First-principles data

Within r²SCAN+rVV10, Sb2S5 (P21) is found to have a shear modulus of 4 GPa and an elastic modulus of 11 GPa. Within r²SCAN with independent particles and HSE06's gap, tetragonal LaTcO5 (I41/amd) is found to have an Abbe number of 9.8, a polarization anisotropy of the absorption onset of 0.06 eV, an ε∞ (IPA) of 4.30, a maximum theoretical power conversion efficiency (PCE) of a solar absorber layer 500 nm thick of 2.7 % and an α(589 nm) of 0.00 per μm. orthorhombic Tl2Mg3Te4 (Pnma) was studied in r²SCAN+rVV10, where its net magnetic moment μ equals 0.00 Bohr magnetons per atom. The (111) surface plane of tetragonal PtHg2 (P4/mmm) was studied in PBEsol, where its WF equals 4.57 eV. Within r²SCAN+rVV10, Rb3AgAu3 (Cmcm) is found to have a ΔHf of -0.21 eV atom⁻¹. The (110) surface plane of cubic Pb4Bi3 (I-43d) was studied in r²SCAN+rVV10, where its WF equals 4.11 eV. The (001) surface plane of orthorhombic Hf2Ta6MoSn3 (Cccm) was studied in r²SCAN, where its WF equals 3.86 eV. Within PBEsol, with the gap widened to HSE06's, 4H-SiC is found to have an electronic part of the relative permittivity after widening the bandgap to that of HSE06 of 6.4 and a static dielectric constant ε0 with a scissor correction to the HSE06 gap of 9.8. orthorhombic PtSnSe (Pca21) was studied in r²SCAN, where its density ρ equals 10.35 g cm⁻³, its decomposition energy (negative if stable) equals -99 meV per atom and its cohesive energy of the solid equals 4.46 eV atom⁻¹. K3TlGeTe4 (P-43n) (temperature: 300) was studied in Boltzmann equation in PET-MAD, on a structure that the potential relaxed and DFT didn't, where its mean ratio of phonon linewidth to phonon frequency at 300 K from the Boltzmann equation with MLIP force constants equals 8.11 %. Within r²SCAN+rVV10, orthorhombic Zn2SbAs (Pca21) is found to have a ΔHf of -0.12 eV atom⁻¹. Within r²SCAN+rVV10, CoZn2Sn (P42/mnm) is found to have a ΔHf of 0.08 eV atom⁻¹. TaIr3B4 (P63/m) was studied in r²SCAN, where its density ρ equals 15.58 g cm⁻³, its decomposition energy (negative if stable) equals 133 meV per atom, its cohesive energy of the solid equals 7.09 eV atom⁻¹ and its electronic density of states at the Fermi level N(EF) equals 0.48 per eV per atom. Within PBEsol, cubic Li16Cu32GaGe3Si12 (Im-3m) is found to have a volume of 11.6 Å³/atom. Within LDA, tetragonal HgZnI4 (I-4) is found to have a ΔHf of -0.40 eV atom⁻¹. Within Boltzmann equation in r²SCAN+rVV10, tetragonal MgHg3Te4 (I-42m) (temperature: 300) is found to have an average frequency-normalised phonon linewidth at 300 K (Boltzmann transport, r2SCAN) of 8.91 %.